With r²SCAN, we obtain for interstitial O near SiO₂ on the (0001) and (000-1) faces of 4H-SiC (4H-SiC (0001) Si-face/SiO₂, interface 1, 0.3 Å into the 4H-SiC, charge 0 bonded to 1 C and 1 Si, charge -2 bonded to 2 Si) (remark: one site in one model; the defect moves or rebonds away from this site; its depth differs with its charge; the same calculation in HSE06 missed its lab check) a transition level above valence band of 4H-SiC (0/-2) of 1.87 eV.